Calculated properties

formula & symmetry & system & functional & remark & result \\
\hline
cubic CoSi$_2$ (cobalt disilicide) & Fm$\bar{3}$m, No. 225 & K replacing Co (K$_{Co}$) & PBEsol on r²SCAN geometries & not checked against measurements & defect formation energy of dissolved K, chemical potentials fixed by bulk K and bulk Co 6.87 eV \\
cubic AuAl$_2$ (purple plague) & Fm$\bar{3}$m, No. 225 & Nb replacing Au (Nb$_{Au}$), element-rich limits at μ$_i$ = μ$_i$(pure element) or where a vacancy formation energy reaches zero, other compounds neglected & optB86b-vdW on r²SCAN geometries & not checked against measurements & solution energy of Nb under Au-rich conditions, relative to bulk Nb 3.74 eV; solution energy of Nb under Al-rich conditions, relative to bulk Nb 2.41 eV \\
hexagonal MoP (molybdenum phosphide) & P$\bar{6}$m2, No. 187 & Cl at a vacancy trap on the Mo sublattice, Cl uptake from HCl with H$_2$ evolution, at a site bordered by 2 Mo and 6 P, counting the cost of creating the vacancy by moving one Mo to its elemental phase & r²SCAN+rVV10 on rescaled r²SCAN geometries & not checked against measurements & solution energy E$_{sol}$ excluding zero-point energy 5.98 eV; ZPE-corrected solution energy (ZPE from r2SCAN) 5.99 eV \\
VSi2 & P6222 & interstitial F, most stable site, F next to 1 Si and 2 V, F taken from HF with release of H2 & r²SCAN+rVV10 on rescaled r²SCAN geometries & not checked against measurements & solution energy E$_{sol}$ excluding zero-point energy 4.15 eV; ZPE-corrected solution energy (ZPE from r2SCAN) 4.12 eV \\
amorphous GeSe2 & - & one triplet O2 molecule, at one cell's lowest site, centred 3.39 Å from the nearest atom of the undisturbed glass, closest contact O to Se 3.38 Å & r²SCAN on r²SCAN+rVV10 geometries & not checked against measurements; a learned potential made the glass; the search can miss sites where the gas takes an electron or reacts & dissolution energy (referenced to the free gas, negative if favorable) -0.05 eV \\
cubic OsAl & Pm$\bar{3}$m, No. 221 & Re replacing Al (Re$_{Al}$), element-rich limits at μ$_i$ = μ$_i$(pure element) or where a vacancy formation energy reaches zero, other compounds neglected & PBEsol on r²SCAN geometries & not checked against measurements & solution energy of Re under Os-rich conditions, relative to bulk Re 0.26 eV; solution energy of Re under Al-rich conditions, relative to bulk Re 0.97 eV \\
Hf$_2$Si$_2$O$_5$N$_2$ in the amorphous state & - & one triplet O2 molecule, deepest energy well in a single cell, centered 2.35 Å from the closest atom of the undisturbed matrix, with a closest contact of 2.07 Å between O and Hf & rev-vdW-DF2 on r²SCAN+rVV10 geometries & not checked against measurements; a learned potential made the glass; the search can miss sites where the gas takes an electron or reacts; the gas is partly an ion, which semilocal DFT favours; some of the gas's spin passes to the glass & dissolution energy (referenced to the free gas, negative if favorable) 0.10 eV \\
hexagonal TiB$_2$ (titanium diboride) & P6/mmm, No. 191 & Fe replacing B (Fe$_{B}$) & RPBE on r²SCAN geometries & not checked against measurements; may not be converged with the cell's size & defect formation energy of dissolved Fe, chemical potentials fixed by bulk Fe and bulk B 4.78 eV \\
cubic ZrC (zirconium carbide) & Fm$\bar{3}$m, No. 225 & Co replacing Zr (Co$_{Zr}$), element-rich limits at μ$_i$ = μ$_i$(pure element) or where a vacancy formation energy reaches zero, other compounds neglected & PBEsol on r²SCAN geometries & not checked against measurements & solution energy of Co under Zr-rich conditions, relative to bulk Co 4.80 eV; solution energy of Co under C-rich conditions, relative to bulk Co 3.83 eV \\
cubic NiSi$_2$ (nickel disilicide) & Fm$\bar{3}$m, No. 225 & Co replacing Ni (Co$_{Ni}$), element-rich limits at μ$_i$ = μ$_i$(pure element) or where a vacancy formation energy reaches zero, other compounds neglected & PBEsol on r²SCAN geometries & not checked against measurements & solution energy of Co under Ni-rich conditions, relative to bulk Co -0.72 eV; solution energy of Co under Si-rich conditions, relative to bulk Co -2.08 eV \\
tetragonal Ru$_2$Al$_3$ & I4/mmm, No. 139 & Ga replacing Al (Ga$_{Al}$), lowest of the nonequivalent sites, elemental-reference or zero-vacancy-energy bounds for the rich limits, equilibrium with other compounds disregarded & RPBE on r²SCAN geometries & not checked against measurements & solution energy of Ga under Ru-rich conditions, relative to bulk Ga -0.51 eV; solution energy of Ga under Al-rich conditions, relative to bulk Ga 0.61 eV \\
interstitial Nb in amorphous Ru$_{46}$W$_{28}$N$_{26}$ & - & geometry-optimized from the largest cavities, site average & RPBE on r²SCAN geometries & not checked against measurements; a learned potential made the glass; the glass settled further at some sites; an estimate, as the glass settled further at some sites & solution energy referenced to bulk Nb -0.57 eV \\
trigonal W$_2$C (ditungsten carbide) & P$\bar{3}$1m, No. 162 & Sc replacing W (Sc$_{W}$), element-rich limits at μ$_i$ = μ$_i$(pure element) or where a vacancy formation energy reaches zero, other compounds neglected & RPBE on r²SCAN geometries & not checked against measurements & solution energy of Sc under W-rich conditions, relative to bulk Sc -1.43 eV; solution energy of Sc under C-rich conditions, relative to bulk Sc -1.48 eV \\
Mo & Im-3m & La on Mo's site & PBEsol on r²SCAN geometries & not checked against measurements & solution energy of La relative to bulk La 2.73 eV \\
amorphous TiSi2O6 & - & one Xe atom, at one cell's lowest site, centred 3.02 Å from the nearest atom of the undisturbed glass, closest contact Xe to O 3.22 Å & r²SCAN+rVV10 & not checked against measurements; a learned potential made the glass & dissolution energy (referenced to the free gas, negative if favorable) -0.20 eV; ZPE correction to the solution energy 0.01 eV \\
hexagonal TaSi$_2$ (tantalum disilicide) & P6$_2$22, No. 180 & O at a vacancy trap on the Ta sublattice, O neighboring 3 Si, incl. Ta vacancy formation, μ_O from H$_2$O with H$_2$ as product, μ_Ta from pure Ta & r²SCAN & not checked against measurements & solution energy E$_{sol}$ excluding zero-point energy 3.99 eV; heat of solution with zero-point correction 3.77 eV \\
NiAl & Pm-3m & Cd on Ni's site, rich limits set by the pure elements or spontaneous vacancies, ignoring other compounds & optB86b-vdW on r²SCAN geometries & not checked against measurements & solution energy of Cd under Ni-rich conditions, relative to bulk Cd 2.65 eV; solution energy of Cd under Al-rich conditions, relative to bulk Cd 1.59 eV \\
orthorhombic Ni$_2$Si (dinickel silicide) & Pnma, No. 62 & interstitial Li (Li$_{i}$) & r²SCAN & not checked against measurements & solution energy of Li relative to bulk Li 2.77 eV \\
cubic HfN (hafnium nitride) & Fm$\bar{3}$m, No. 225 & Ga replacing N (Ga$_{N}$), element-rich limits at μ$_i$ = μ$_i$(pure element) or where a vacancy formation energy reaches zero, other compounds neglected & PBEsol on r²SCAN geometries & not checked against measurements & solution energy of Ga under Hf-rich conditions, relative to bulk Ga 3.50 eV; solution energy of Ga under N-rich conditions, relative to bulk Ga 5.40 eV \\
an extra Ti atom in amorphous LaAlO3 & - & charge +4, Fermi level at mid-gap, mean over cells' lowest sites & PBEsol on r²SCAN geometries & not checked against measurements; a learned potential made the glass & solution energy referenced to bulk Ti -3.38 eV; solution energy relative to a free Ti atom -9.21 eV \\
hexagonal TaN (tantalum nitride) & P$\bar{6}$2m, No. 189 & interstitial P (P$_{i}$), lowest-energy site, P referenced to PH$_3$ with H$_2$ as by-product & PBEsol on rescaled r²SCAN geometries & not checked against measurements; the small cell strains the interstitial, raising its energy & solution energy E$_{sol}$ excluding zero-point energy 4.62 eV; ZPE-corrected solution energy (ZPE from r2SCAN) 4.48 eV \\
Ga$_2$O$_3$ in the amorphous state & - & one Ne atom, deepest energy well in a single cell, centered 2.41 Å from the closest atom of the undisturbed matrix, with a closest contact of 2.54 Å between Ne and O & PBE0-D3(BJ) on r²SCAN+rVV10 geometries & not checked against measurements; a learned potential made the glass & dissolution energy (referenced to the free gas, negative if favorable) 0.28 eV \\
tetragonal IrO$_2$ (iridium oxide) & P4$_2$/mnm, No. 136 & interstitial Pt (Pt$_{i}$) & optB86b-vdW on r²SCAN geometries & not checked against measurements & solution energy of Pt relative to bulk Pt 6.18 eV \\
cubic PtAl$_2$ (platinum dialuminide) & Fm$\bar{3}$m, No. 225 & Ge replacing Al (Ge$_{Al}$) & r²SCAN & not checked against measurements & defect formation energy of dissolved Ge, chemical potentials fixed by bulk Ge and bulk Al 0.80 eV \\